GaTi4N2S (P-6m2) by r2SCAN meta-GGA => density of states at the Fermi energy 0.52 per eV per atom
rhombohedral Zr4Co3Rh (R-3m) by r2SCAN meta-GGA => density of states at the Fermi energy 0.59 per eV per atom
tetragonal TiPt6In (P4/mmm) by r2SCAN meta-GGA => density of states at the Fermi energy 0.53 per eV per atom
orthorhombic HfNbB4 (Immm) by r2SCAN meta-GGA => density of states at the Fermi energy 0.23 per eV per atom